Task: estimate the PBEsol on HSE06 geometries result for Y on Ge's site in α-quartz GeO2 (space group P3121) (charge +1, spin 1, about C1 symmetry, nucleus: Ge with 4 O at 1.73 to 1.78 Å, 1.78 Å from the atom with the most spin) (remark: a lower, rearranged state exists; the ground state is unsure; the isotropic part lacks core polarization).
Answer: isotropic ⁷³Ge hyperfine coupling a 13.5 MHz and axial ⁷³Ge hyperfine coupling b (A∥ = a + 2b) -0.18 MHz

Task: estimate the r2SCAN+rVV10 result for a shorted capacitor of wurtzite Al0.67Sc0.33N (0001) on Pt(111) and under Nb-ended NbN(111) (8 cation planes thick, ordered alloy with zigzag chains of the rarer cation, fcc Pt and rock-salt NbN strained to fit the film, abrupt single-domain model, polarized toward the top interface, at the interface that the polarization points toward) (remark: not checked against measurements; the top electrode is strained by up to 5.0%).
Answer: areal density of contacts from the film's Sc to the electrode's Nb 10.9 per nm², shortest length of contacts from the film's Sc to the electrode's Nb 3.05 Å and mean length of contacts from the film's Sc to the electrode's Nb 3.11 Å

Task: estimate the rev-vdW-DF2 result for the band of the symmetric N-C stretch of CH3 bonded to N (2 modes per cell) at the reacting site after the step O-H* + HfCp(NMe2)3 → O-Hf(C5H5)(NMe2)2* + HNMe2 on α-cristobalite SiO₂(101) with a single-silanol density of 4.9 nm⁻² (1.6 nm² cell) (remark: the product may have lower forms).
Answer: mean length of the stretching bonds 1.463 Å

Task: estimate the r²SCAN result for Pca2₁ HfO₂ with Y on 12.5% and W on 6.25% of the cation sites (stress-free, one quasi-random Hf26Y4W2O64 cell) (remark: not checked against measurements).
Answer: lattice constant a 5.291 Å, lattice constant b 5.065 Å and lattice constant c 5.091 Å